Simulation summary

The (0 1 0) surface of monoclinic LaSbP₂ in No. 8 (7.9 Å thick film) was studied in PBEsol, where its CBM depth below vacuum equals 4.34 eV.

Within HISS, the (1 0 0) surface of tetragonal Zr₂AuGe₂ in No. 127 (6.8 Å thick film) is found to have a theoretical band gap of 0.00 eV.

The (110) surface of Ti4TaRu5 in P4/mmm (4.3 Å film) was studied in r2SCAN, where its E_vac − E_F equals 4.41 eV.

The (111) surface of La6In2N in Fm-3m (17.5 Å film) was studied in PBEsol, where its surface energy equals 0.83 J/m^2.

Within r2SCAN, monoclinic NbV₂Cr₂₁ in No. 12 (remark: doubtful: the reference from which the result counts may be unsound) is found to have a formation energy of 0.23 eV/atom.

Within r2SCAN, monoclinic Co₇Ga₃ in No. 12 (remark: doubtful) is found to have a Hill-averaged shear modulus G_H of 89.20 GPa, a VRH Young's modulus of 230.4 GPa, a Poisson's ratio (Hill) of 0.291, a longitudinal wave velocity of the polycrystalline aggregate of 5.822 km s⁻¹, a speed of sound (shear waves, polycrystal) of 3.160 km s⁻¹ and a Debye temperature Θ_D from the average sound velocity of 464.3 K.

Within PET-OMAD-S (machine-learned potential), YZr2Ga in Cmcm is found to have a formation energy of -0.36 eV/atom.

Within HSE06, a Si_P center in a sheet of YPSe₄ (1 out of 6) is found to have a theoretical largest energy gap near the Fermi level of 2.353 eV and a theoretical HOMO-LUMO energy gap ΔE_HL of 0.000 eV.

A V_N (q = 0) center in tetragonal Sr₂NiAuN in No. 123 (30-atom host supercell) was studied in PBEsol+DMFT, where its largest screened d-shell local moment in the paramagnetic phase equals 0.020 μ_B and its max. instantaneous d moment equals 0.650 μ_B.

monoclinic Te₃Se₄ in No. 12 was studied in r2SCAN+D3(BJ), where its lattice parameter a equals 12.75 Å, its cell parameter along the b axis equals 3.869 Å and its c-axis lattice parameter equals 9.327 Å.

Within PBEsol, tetragonal Ti₅RhPd₄ in No. 123 is found to have a formation energy of -0.59 eV/atom.

Within PBEsol+U+SOC, a (001) film of Ba2Sr2Zn (about 13 Å thick (on the ordered crystal's own axes), with Eu for the outermost Sr) is found to have an E_vac − E_F of 2.47 eV.